Ac2CdO4 in Fmmm, orthorhombic
functional: SG4
V/N: 16.5 Å³/atom